{"compound": "MgPt2Ga", "space_group": "P63/mmc", "system": "neutral Ga vacancy, 32-atom cell, from the pure elements", "method": "hybrid DFT (HSE06)", "remark": "doubtful: it includes the strain energy of another functional's geometry", "ΔEf [eV]": 2.8}
{"compound": "monoclinic As5Ga5InP", "space_group": "Pm", "system": "Cd substitutional on Ga (site 4 of 5), 1-in-10 replacement", "method": "DFT (r2SCAN)", "calculated widest gap in the density of states around EF [eV]": 0.621, "calculated energy gap between occupied and unoccupied states [eV]": 0.000}
{"compound": "trigonal Cu2PtZn3", "space_group": "P-3m1", "system": "Hg substitutional on Zn (next to 7 Cu, 1 Pt and 6 Zn), 1-in-18 replacement", "method": "DFT (r2SCAN)", "density of states within about 0.4 eV of the Fermi energy [states/eV per atom]": 0.275}
{"compound": "Hf3Al2", "space_group": "P42/mnm", "system": "(100) surface, 15.0 Å film", "method": "DFT-LDA", "remark": "doubtful: it includes the strain energy of another functional's geometry", "surface formation energy [J/m^2]": 2.2}